Crystal; Symmetry; Case; Theory; Remark; Result
Zn3Sc3O; Fd-3m; -; r2SCAN; -; bulk modulus 111 GPa
rubidium calcium bromide; Pnma; neutral Ca vacancy (V_Ca); r2SCAN+rVV10; -; M_tot(with vacancy) − M_tot(pristine) 0.00 μB
VSbO5; C2/c; -; r2SCAN+U; -; magnetic moment per atom 0.00 μ_B/atom
C14 Ir2Mg(0001); -; -; RPA, on RPBE's structures; -; RPA adsorption energy of CO -2.05 eV
Pd5SbSe; P4/mmm; -; r2SCAN; -; magnetic moment per atom 0.00 μ_B/atom
Sr4BaO5; C2/m; -; r2SCAN+U; -; "elongation of the equilibrium morphology 1.01; flatness of the crystal's equilibrium form 1; area fraction of the dominant facet family in the Wulff shape 67 %; weighted surface energy of the Wulff shape 0.55 J/m2; formation energy of a 5 nm nanoparticle -2.897 eV per atom; Wulff shape sphericity Ψ 0.806"
Ga4Cu15Ge; P4/mmm; -; r2SCAN; -; magnetic moment per atom 0.00 μ_B/atom
InBiO4; Cmmm; -; HSE06+D3; -; "theoretical E_g^dir 1.10 eV; theoretical E_gap with SO coupling 1.15 eV; ρ_calc 8.30 g cm⁻³; E_hull (compound itself excluded from the hull) 42 meV per atom"
η6-Sn4Cu5; -; -; r2SCAN; -; "shear modulus G 43 GPa; E 113 GPa"
CrNi2S4(011); Imma; -; r2SCAN; -; E_vac − E_F 5.73 eV
rock-salt lead telluride; -; -; the study of doping limits (r2SCAN, against HSE06's band edges); -; "n-type doping limit below the CBM 0.072 eV; E_F − E_V at the p-type doping limit -0.19 eV"
Ge5Te6; C2/m; -; r2SCAN; -; "ρ_calc 6.19 g cm⁻³; E_hull (compound itself excluded from the hull) 73 meV per atom; energy of cohesion 2.99 eV per atom; total density of states (TDOS) at E_F 0.56 per eV per atom"
Nb4Ti3Ba8O24; P3m1; -; r2SCAN; -; magnetic moment per atom 0.00 μ_B/atom
CaPtZn2; Pnma; (101) surface; r2SCAN; -; surface energy 1.01 J/m2
MgVO3; P-1; -; r2SCAN; -; "maximum local magnetic moment 0.73 μB; net magnetization 0.00 T; lowest energy among non-FM spin configurations, referenced to FM -14 meV per magnetic atom"
VMnNaO4; Pnma; -; r2SCAN+U; -; "shear modulus G 37 GPa; E 96 GPa"
Mn3SiO4F2; Pnma; -; r2SCAN+U; -; "ρ_calc 4.05 g cm⁻³; E_hull (compound itself excluded from the hull) -18 meV per atom"
olivine-type ScLiGeO4(010); -; -; band alignment in G0W0 (on r2SCAN's bands); about 0.7 eV less on a face of like energy; "IP (G0W0, most stable surface) 8.77 eV; EA (G0W0, most stable surface) 1.83 eV"
trigonal InNa3Cl6; -; -; HSE06; -; magnetic moment per atom 0.00 μ_B/atom
InScTe3; Cmc21; -; r2SCAN+rVV10; no self-trapped carrier was found; hole self-trapping energy 0.00 eV
Pt5Ca6; C2/m; -; r2SCAN; -; formation energy per atom -0.90 eV per atom
Sn4PtNi2; C2/m; -; r2SCAN+rVV10; -; theoretical VBM–CBM gap 0.00 eV
InBi3Te6(11-20); R3m; -; r2SCAN+rVV10; -; surface energy 0.53 J/m2
Ti3W2O12; Pbcn; -; HSE06; -; formation energy per atom -2.62 eV per atom